The (100) surface of GeSiO4 in P-421m (8.5 Å film) was studied in r2SCAN, where its calculated band gap equals 3.83 eV.